transition-state theory on rev-vdW-DF2//r2SCAN+rVV10 gives the reaction [C6H5N]H* + MoF6 → [C6H5N]MoF5* + HF at a full inhibitor layer of aniline (bound by aniline → C6H6N* + ½ H2; 4.5 per nm²), less one molecule per cell, on clean (100) surface of TiN (cell footprint 1.78 nm², gas pressure set to 10 Pa) (remark: not checked against measurements; from a constrained structure, not a true saddle; the adsorbed precursor is ionized, so this holds only at about one per cell; the top may be a constrained point on the way into the layer; with estimated vibrations) a log10 of the site-normalized net reaction rate in s⁻¹ at 250 °C, with competing channels neglected of 4.2, a log10 of the site-normalized net reaction rate in s⁻¹ at 400 °C, with competing channels neglected of 4.1 and a log10 of the site-normalized net reaction rate in s⁻¹ at 550 °C, with competing channels neglected of 4.0.

LAK on r2SCAN geometries predicts that an In atom (bonded to 5 O; to 6 O without the defect; 2.67 Å from the defect) at an O vacancy (charge +2; the missing O was bonded to 3 In and 1 Zn; nearest metals Zn at 1.7 Å, In at 2.6 Å, In at 2.7 Å, In at 2.8 Å and Zn at 3.2 Å) in amorphous InZnO_x (In/Zn = 1/3) (remark: such values missed their lab check, which had only other elements; a learned potential made the glass; includes a lasting rearrangement of the glass) has an indium-115 quadrupolar coupling C_Q of 171 MHz.

transition-state theory on r2SCAN+rVV10 predicts that the reaction Ru(tmm)(CO)3 → Ru(CO)3* + tmm* (Ru(tmm)(CO)3 = tricarbonyl(trimethylenemethane)ruthenium) at a full inhibitor layer of butanethiol (bound by BuSH → C4H9S* + H*; 5.1 per nm²) on bare C54-TiSi2(001) (1.57 nm² cell, gas at 10 Pa) (remark: not checked against measurements; a surface atom is drawn up, over an unknown barrier; from a constrained structure, not a true saddle; its electronic state is in doubt; other bonds change too; the slab has a lower form; with estimated vibrations) has an activation energy of the reaction from the adsorbed state, from the local Arrhenius slope at 250 °C of 3.70 eV, a log10 A (s⁻¹), reaction from the adsorbed state, 250 °C of 11.4, a log10 k_fwd (k_fwd in s⁻¹, adsorbed reactant) at 250 °C of -24.3 and a log10 of the reaction probability per impingement at T = 250 °C of -38.8.

PBEsol with a finer k-mesh on r2SCAN+rVV10 geometries gives a shorted capacitor of wurtzite Al0.67Sc0.33N (0001) between Mo(110) electrodes (8 cation planes thick, ordered alloy with zigzag chains of the rarer cation, bcc Mo strained to fit the film, abrupt single-domain model) (remark: the same calculation in HSE06 missed its lab check) an electron Schottky barrier height with polarization pointing away from the interface of 0.83 eV, an electron barrier Φe at the interface with positive bound polarization charge of 1.16 eV, a Schottky barrier for holes ΦBp (P away from the contact) of 2.03 eV and a hole barrier Φh at the interface with positive bound polarization charge of 1.70 eV.

r2SCAN on HSE06 geometries gives a Sn atom occupying a Si lattice site (SnSi) in β-silicon nitride (charge -1, spin 1/2, about Cs symmetry, nucleus: N with 2 Si at 1.68 Å and 1 Sn at 2.03 Å, 2.03 Å from the atom with the most spin) (remark: this charge is never the stable one) an e²Qq/h (¹⁴N) of -1.75 MHz and a net unpaired spin inside the atomic Voronoi polyhedron of 0.166 electrons.

HSE06 on r2SCAN geometries gives an O atom (bonded to 1 In and 2 Ga; 3.46 Å from the defect) at interstitial H (charge +1; as a hydroxyl; nearest metals Ga at 2.3 Å, Ga at 2.5 Å, In at 3.2 Å, Ga at 3.4 Å and In at 3.5 Å) in InGaZnO₄ (amorphous, quench rate = 270 K/ps) (remark: such values missed their lab check; a learned potential made the glass; includes a lasting rearrangement of the glass) a ¹⁷O C_Q of 5.70 MHz.

rev-vdW-DF2 gives body-centered cubic niobium metal (remark: has imaginary modes) a maximum phonon frequency without LO-TO splitting of 211 cm^-1, a zero-point energy of 0.027 eV atom⁻¹ and a phonon entropy at 298 K per mole of formula units of 36.3 J/(mol K).

rev-vdW-DF2 predicts that the transition-state structure for H diffusing into NiSi(111) (Ni/Si termination) (axes b < a < c, 1.3 H atoms/nm², between its most stable site on the surface and that up to 2.15 Å deep) has a greatest distance moved by a host atom of 0.31 Å and an E_strain(host) of 0.22 eV.